Computed values

r²SCAN predicts that a (100)-oriented TiSi2AsPS2 surface [Pnma, No. 62] has a surface energy γ of 0.04 J m-2.
r²SCAN gives Tl2Ag7Zn16Al7Te32 [Cm, No. 8] a modulus of rigidity of 19 GPa and a Young's modulus of 51 GPa.
r2SCAN, without spin-orbit coupling, over all directions predicts that CuMgBeAlS4 [Pc] has a CBM effective mass of 0.47 m0.
DD-r2SCANH with spin-orbit coupling predicts that Li2Al2W3TeO16 [P2, No. 3] has a calculated band gap of 4.87 eV.